Calculated properties

We ran HSE06-D3(BJ)//r2SCAN+rVV10 on the reaction Zn-O-H* + AlMe3 → Zn-O-AlMe2* + CH4 (next cycle's ligand exchange; following O-H* + ZnMe2 → O-ZnMe* + CH4 and then O-ZnMe* + H2O → O-Zn(OH)* + CH4; the grafted Zn is bonded to one O and one OH of the surface) on α-cristobalite SiO2(101) at a hydroxyl coverage of 4.9 nm⁻² (one OH per silanol Si) (1.63 nm² cell) (remark: r2SCAN+rVV10 missed its lab check on barriers) and found that its energy barrier relative to the adsorbed reactants is 1.15 eV, its saddle-point energy relative to the reactant asymptote is -0.66 eV and its reverse barrier from the adsorbed products is 1.33 eV.

When the etch step (*Si)(*SiH)Si(OH)2 + H2O(g) + H2O(g) → (*Si)Si(OH)3 + *SiH2 + H2O(g) (H2O breaking the Si-Si chain bond, with a second H2O as the proton's relay; once the site has reacted with 1 H2O) on (110) surface of silicon with every outermost atom terminated by a single hydrogen atom (1.25 nm² cell) is calculated with HSE06-D3(BJ)//r2SCAN+rVV10 with a ωB97M-V cluster correction (remark: r2SCAN+rVV10 missed its lab check on barriers), the activation barrier relative to the adsorbed reactants is 2.00 eV, the saddle-point energy relative to the separated-reactant asymptote is 1.11 eV and the reverse barrier from the adsorbed products is 1.70 eV.

We ran RPBE//r2SCAN+rVV10 on the etch step (*Si)2GeCl2 + HCl(g) → (*Si)GeCl3 + *SiH (HCl breaking the Ge-Si back bond; once the site has reacted with 1 HCl) on (2×1)-reconstructed Si0.5Ge0.5(100) surface with each dimer atom terminated by one chlorine atom (at the Ge that starts bonded to Cl at 2.17, Cl at 2.19, Si at 2.41 and Si at 2.43 Å, whose 2.43 Å bond breaks, 1.22 nm² cell) (remark: r2SCAN+rVV10 missed its lab check on barriers; includes the strain of a crowded layer; one random arrangement of the alloy) and found that its activation barrier relative to the adsorbed reactants is 2.10 eV, its saddle-point energy relative to the separated-reactant asymptote is 2.15 eV, its E_a,rev is 1.85 eV and its overall E_a (max. rise from any state to a later state) is 2.15 eV.

We ran HSE06-D3(BJ)//r2SCAN+rVV10 on the reaction GeCl2(g) + Cl* → GeCl3* (insertion in a surface bond) at a surface Ge atom on Ge(110):Cl (1.36 nm² cell) (remark: not checked against measurements; includes the strain of a crowded layer) and found that its activation barrier relative to the adsorbed state is 1.16 eV, its ΔE_TS with reactants at infinite separation as reference is 0.67 eV, its E_a,rev is 0.16 eV and its energetic span of the reaction path (largest rise from any state to a later one) is 1.16 eV.

When the etch step (*N)2(*NH)Ge(NH2) + HCl(g) → (*N)2(*NH)GeCl + NH3(g) (HCl replacing NH2; Ge in place of the reacting Si atom) on (0001)-oriented β-Si3N4 covered by NH2 and NH species at respective areal densities of 6.0 and 6.0 per nm² (1.50 nm² cell) is calculated with HSE06-D3(BJ)//r2SCAN+rVV10 with a ωB97M-V cluster correction (remark: r2SCAN+rVV10 missed its lab check on barriers; a higher saddle may lie on the way; a proton is already shared or passed in the adsorbed state; the saddle covers only a later part of the step), the activation barrier relative to the adsorbed reactants is 1.33 eV and the effective barrier (largest energy rise from an earlier to a later state along the pathway, including desorption) is 1.33 eV.